Calculated properties

crystal; symmetry; case; functional; remark; result
Cs2I3K(11-20) surface; P-3m1, trigonal; slab thickness = 7.9 Å; PBEsol; -; computed Eg 3.4 eV
Nb2MnSi2; P4/mbm; (100) surface, 12.6 Å film; MACE-MPA-0 (machine-learned potential); not the ground state; γ_surf 2.1 J/m^2